Calculated properties

MnNi₄Cu₃ (P4/mmm, no. 123) by mBEEF → average DOS within approximately ±0.4 eV of the Fermi level 0.859 states/eV per atom, spin polarisation near the Fermi level -36.42 %, largest single-site spin moment (m_max) 3.648 Bohr magnetons
In₂AlGaSe₆ (R3m, no. 160), 1:1 superlattice by r2SCAN+D3(BJ) → electron effective mass 0.16 m_0
LiAuP₂ (Cc, no. 9) by DFT (PBEsol) → average distance d_avg from Au to the 2 nearest atoms 2.368 Å
FeNi₅ (Cmmm, no. 65) by DFT (PBEsol) → E_form -0.1 eV/atom
Hf2MnNi2 (Immm) by N12 (remark: doubtful: it relaxed to a cell whose proportions differ from the given one's by over 8%) → net magnetization 0.4 μB per atom
ZrNbC (P3m1), 3 + 3 superlattice by DFT (LDA) → average DOS within approximately ±0.4 eV of the Fermi level 0.793 states/eV per atom
Ni₂Pd₂Au (Pmmm, no. 47), 1:1 superlattice by MACE-MPA-0 (machine-learned potential) → B0 155 GPa
AuAlS₂ (P3m1, no. 156) by DFT (PBEsol) → E_form -0.6 eV/atom
MgCdC3 (P2/m), 1 + 1 superlattice by DFT (PBEsol) → E_form 0.6 eV/atom
LaTaFeSn₂ (Cmme, no. 67), 1:1 superlattice by BEEF-vdW → net magnetization 0.5 μB per atom
Mo₃MnIn₂C₂ (P3m1, no. 156) by DFT (PBEsol) → calculated band gap Eg 0.0 eV
MgZnC (P3m1), 3 + 3 superlattice by RPA@r2SCAN (remark: doubtful: it includes the strain energy of another functional's geometry) → E_form 0.3 eV/atom
Cu3Ag3Al2 (P21/m), 2 + 2 superlattice by r2SCAN+rVV10 → E_form 0.0 eV/atom
CoPdSi2 (Pmn21), 2 + 2 superlattice by hybrid DFT (HSE06) → E_form -0.5 eV/atom
PtAg₅ (P4/mmm, no. 123) by DFT (r2SCAN) → length of lattice vector a 2.865 Å, lattice parameter c 12.33 Å, crystallographic density Dx 12.05 g/cm³, mean nearest-neighbour distance 2.854 Å, average distance d_avg from Ag to the 12 nearest atoms 2.884 Å
LuVCo₄ (F4̄3m, no. 216) by DFT (PBEsol) (remark: doubtful) → cell volume per atom 13 Å3/atom